Simulation summary

Q: What does BEEF-vdW give for the V-Cr-Ni compound VCrNi8 (P4/m)?
A: The mean atomic volume is 11.1 Å³ per atom.

Task: estimate the PBEsol result for Ca3FeCu2O6 (C2/m) (remark: without LO-TO splitting).
Answer: highest phonon wavenumber at q = 0 (without LO–TO splitting) 613 1/cm